Calculated properties

LuCrSe3 (Cmcm) by r²SCAN → density 7.36 g/cm³, energy above competing phases 64 meV/atom, cohesive energy 4.48 eV/atom